First-principles data

Task: estimate the optB88-vdW//rev-vdW-DF2 result for additional I adatom on Co/Si-terminated CoSi(100) already covered with 5.1 I per nm² (slab cell with a surface area of 1.17 nm²) (remark: the same calculation in rev-vdW-DF2 missed its lab check on clean surfaces; the layer rearranges into a higher form than its reference, and a lower one may exist; the search may have missed a lower arrangement of the layer).
Answer: E$_{ads}$ (negative if bound) -1.34 eV and ΔΔE_ads vs. clean surface (positive = weaker binding) 1.35 eV

Q: What does rev-vdW-DF2//r2SCAN+rVV10 give for O$_3$/α-cristobalite SiO$_2$(101) with 4.9 Cl nm⁻² (0.61 intact molecules per nm²) (remark: not checked against measurements; at best metastable, as a reacted form is lower in r2SCAN+rVV10)?
A: The adsorption energy E$_{ads}$ (negative = exothermic) is -0.19 eV.

Task: estimate the optB88-vdW//rev-vdW-DF2 result for H$_2$O on Cl/Ir(111) at an Cl precoverage of 7.8 atoms/nm² (slab cell with a surface area of 1.03 nm²) (remark: the same calculation in rev-vdW-DF2 missed its lab check on clean surfaces; the layer rearranges into a higher form than its reference, and a lower one may exist; the search may have missed a lower arrangement of the layer).
Answer: E$_{ads}$ (negative if bound) -0.87 eV and ΔΔE_ads vs. clean surface (positive = weaker binding) -0.34 eV

Task: estimate the ωB97M-V//r2SCAN+rVV10 result for Hf(NMe2)4 adsorbed on GaAs(100)-(2×2), ending in As-S pairs (0.78 intact molecules per nm²) (remark: not checked against measurements; a bond of the surface opens).
Answer: adsorption energy E$_{ads}$ (negative = exothermic) -1.42 eV